tellurium–tungsten neutral-atom pair in isolation, head-on impact, CM-frame energies, lowest electronic state obtained | scalar-relativistic ωB97M-V (remark: not checked against measurements; lacks spin-orbit coupling, which matters here) | r_min at 1 eV 1.975 angstrom | r_min at 3 eV 1.904 angstrom | r_min at 10 eV 1.753 angstrom | r_min at 30 eV 1.548 angstrom | r_min at 100 eV 1.261 angstrom
beta-Si3N4 (P63/m), interstitial Ag, net spin 1 μB at charge -2 and 0 μB at charge -3 | DD-r²SCAN (remark: one charge is never the lowest (negative U); such values missed their lab check) | emission linewidth at 0 K for hole capture by the -3 charge state 0.59 eV
O_i in a supercell of m-HfO2(001) between Ti3AlC(001) electrode slabs, separation of 2.1 Å from the electrode's top atomic plane facing interface 2, areal concentration 7.5×10¹³ cm⁻² | DFT-PBEsol (remark: one site in one model; includes a wider rearrangement of the stack; the oxide holds a little charge at the Fermi level; only its sign was checked against measurements) | ΔΦB,n (> 0 when the effective work function increases) 0.08 eV
SiF3I* → SiF3* + I* on the Si-terminated NiSi2(111) surface | harmonic transition-state theory on r²SCAN+rVV10//rev-vdW-DF2 (remark: the same calculation in rev-vdW-DF2 missed its lab check on barriers) | 200 °C forward rate constant, log10(k/s⁻¹) 7.9 | 300 °C forward rate constant, log10(k/s⁻¹) 8.6 | 400 °C forward rate constant, log10(k/s⁻¹) 9.2 | lg(k_rev/s⁻¹) at 300 °C, site-normalised, unit coverages -1.5 | reactive sticking coefficient at 300 °C (log10) -4.7
CoCp(CO)2 adsorbed on bare anatase TiO2(101), intact molecule, surface coverage 0.86 nm^-2 | r²SCAN+rVV10 (remark: not checked against measurements) | adsorbate binding energy Eb (more negative = stronger binding) -1.00 eV
HfO2, recoiling Hf atom, monoclinic baddeleyite structure, axes a < b < c, β = 99°, bonded to 7 O, 192-atom cell at 0 K, kicked along [1 0.27 -0.19], 39° from pointing at a bonded neighbour, on a line that passes 0.9 Å from the O atom 4.3 Å ahead, one trajectory after a recoil of 11.9 eV | r²SCAN molecular dynamics | number of Hf lattice sites left unoccupied 0.00 | number of O lattice sites left unoccupied 0.00 | final N_int + N_off-site + N_antisite 1 | number of same-species replacements 0.00 | final PKA distance d_final from its starting site 1.3 angstrom
hydroxylated α-cristobalite SiO2(101) with 4.9 single silanols per nm², etch step (*O)3Si(OH) + HF(g) → (*O)3SiF + H2O(g) (HF replacing OH, with a neighbouring group of the surface as the proton's relay), 1.63 nm² surface cell | r²SCAN+rVV10 | ZPE(TS) − ZPE(adsorbed state) 0.00 eV | zero-point vibrational energy correction to the TS energy, with separated reactants as the zero of energy 0.10 eV | ΔZPE_ads (before reaction) 0.1 eV | zero-point vibrational energy correction to the overall reaction energy, separated reactants to separated products 0.00 eV
x = 1.75 composition of a-SiOₓ modeled by Si40O70, one Ar atom, passing through a ring of 7 Si and 6 O at one periodic cell's bottleneck, centred 2.17 Å from the nearest atom of the undisturbed structure, closest contact 2.62 Å between Ar of the gas and O of the glass | transition-state theory on r²SCAN+rVV10 (remark: not checked against measurements; the glass is a bond-switching model; uncertain by an order of magnitude or more; a real film may be far more permeable) | decadic logarithm of the gas permeability coefficient in mol·m⁻¹·s⁻¹·Pa⁻¹ for that cell at infinite dilution and 200 °C -29.4 | decadic logarithm of the gas permeability coefficient in mol·m⁻¹·s⁻¹·Pa⁻¹ for that cell at infinite dilution and 400 °C -24.9 | decadic logarithm of the gas permeability coefficient in mol·m⁻¹·s⁻¹·Pa⁻¹ for that cell at infinite dilution and 900 °C -20.3
gas-phase dissociative electron attachment e⁻ + SnMe2Cl2 → SnMe2Cl + Cl⁻ | CCSD(T)//ωB97X-D3(BJ) (remark: not checked against measurements) | thermochemical threshold Eth(0 K) 0.54 eV
GaN in the flat-layer P6_3/mmc-type hexagonal structure (planarity imposed), 16.7% of cation sites occupied by Gd, epitaxially strained to the (0001) plane of the wurtzite phase at -1% biaxial strain, single Ga40Gd8N48 SQS | DFT (LDA) (remark: not checked against measurements) | unit-cell parameter a 3.230 angstrom | cell length c 5.334 angstrom
BPSG with an atomic ratio B:P:Si = 3:2:14 (modeled as Si28B6P4O75), reaction P=O + HF → P(F)-OH of one molecule with one P=O bond, at one 1.45 Å bond picked as typical, with the attacked P bonded to O at 1.45, O at 1.54, O at 1.57 and O at 1.60 Å, and the double bond's O to 1 P, at the transition state | r²SCAN+rVV10 (remark: the glass is a bond-switching model; other bonds change too; the highest of 2 saddles) | Bader charge on P at the site of attack 3.79 e | q_Bader(double-bond O) -1.44 e | Bader effective charge of the F atom originating from the molecule -0.80 e | Bader charge of the transferred hydrogen 0.69 e
gas-phase reaction Fe(CO)4(PF3) → Fe(CO)3(PF3) + CO | a collision-limit estimate on CCSD(T)//PBE0-D3(BJ) (remark: not checked against measurements) | log10 of the upper limit to the high-pressure-limit rate constant (s⁻¹) at 200 °C -0.9 | log10 of the upper limit to the high-pressure-limit rate constant (s⁻¹) at 300 °C 2.6 | log10 of the upper limit to the high-pressure-limit rate constant (s⁻¹) at 400 °C 5.0